First-principles data

Formula, Theory, Remark, log₁₀ of the upper-bound high-pressure-limit rate coefficient in s⁻¹ at 200 °C, log₁₀ of the upper-bound high-pressure-limit rate coefficient in s⁻¹ at 300 °C, log₁₀ of the upper-bound high-pressure-limit rate coefficient in s⁻¹ at 400 °C
the gas-phase reaction [InMe2Cl]2 → 2 InMe2Cl, a collision-limit estimate on ωB97M(2)//PBE0-D3(BJ), not checked against measurements, 3.7, 6.4, 8.2